Q: What does CCSD(T)//ωB97X-D3(BJ) give for the gas-phase dissociative ionization e⁻ + RhMeF2 → RhMeF⁺ + F + 2 e⁻ (remark: not checked against measurements)?
A: The thermochemical threshold at 0 K is 13.02 eV.

Task: estimate the B2GP-PLYP-D3(BJ)//ωB97X-D3(BJ) result for the gas-phase dissociative electron attachment e⁻ + GeClBr2 → GeClBr + Br⁻ (remark: not checked against measurements).
Answer: thermochemical threshold at 0 K -1.79 eV

Q: What does PBE0-D3(BJ)//ωB97X-D3(BJ) give for the gas-phase dissociative ionization e⁻ + Ta(NH2) → Ta + NH2⁺ + 2 e⁻ (remark: not checked against measurements; an atom's spin-orbit lowering may be too small)?
A: The thermochemical threshold at 0 K is 15.08 eV.

Task: estimate the r2SCAN-D4//ωB97X-D3(BJ) result for the gas-phase ion-pair formation e⁻ + FeBr(CO)3 → Fe(CO)3⁺ + Br⁻ + e⁻ (remark: not checked against measurements; a ground state's spin is unsure).
Answer: thermochemical threshold at 0 K 7.50 eV

Task: estimate the PBE0-D3(BJ)//ωB97X-D3(BJ) result for the gas-phase dissociative ionization e⁻ + SnMe2Br → SnMeBr⁺ + CH3 + 2 e⁻ (remark: not checked against measurements).
Answer: thermochemical threshold at 0 K 9.72 eV

Q: What does r2SCAN-D4//ωB97X-D3(BJ) give for the gas-phase dissociative electron attachment e⁻ + P(NMe2)2 → P(NMe2)⁻ + NMe2 (remark: not checked against measurements)?
A: The thermochemical threshold at 0 K is 1.95 eV.

Q: What does PBE0-D3(BJ)//ωB97X-D3(BJ) give for the gas-phase dissociative ionization e⁻ + PH2(OMe) → PH(OMe) + H⁺ + 2 e⁻ (remark: not checked against measurements)?
A: The thermochemical threshold at 0 K is 16.80 eV.

Q: What does PBE0-D3(BJ)//ωB97X-D3(BJ) give for the gas-phase dissociative electron attachment e⁻ + ZnCl2(PMe3) → ZnCl(PMe3)⁻ (as loosely held pieces) + Cl (remark: not checked against measurements)?
A: The thermochemical threshold at 0 K is 3.09 eV.

Task: estimate the r2SCAN-D4//ωB97X-D3(BJ) result for the gas-phase dissociative ionization e⁻ + Zn(dmae) → Zn + dmae⁺ (rearranged) + 2 e⁻ (dmae: 2-dimethylaminoethoxo) (remark: not checked against measurements).
Answer: thermochemical threshold at 0 K 6.82 eV

Q: What does B2GP-PLYP-D3(BJ)//ωB97X-D3(BJ) give for the gas-phase dissociative ionization e⁻ + RhCl(CO)2 → RhCl(CO)⁺ + CO + 2 e⁻ (remark: not checked against measurements)?
A: The thermochemical threshold at 0 K is 11.32 eV.

Task: estimate the PBE0-D3(BJ)//ωB97X-D3(BJ) result for the gas-phase dissociative ionization e⁻ + CrO2F2 → CrOF2 + O⁺ + 2 e⁻ (remark: not checked against measurements; the double hybrid and the other functionals disagree).
Answer: thermochemical threshold at 0 K 17.42 eV

Task: estimate the PBE0-D3(BJ)//ωB97X-D3(BJ) result for the gas-phase dissociative ionization e⁻ + TiCpMe2 → TiCpMe + CH3⁺ + 2 e⁻ (remark: not checked against measurements).
Answer: thermochemical threshold at 0 K 12.42 eV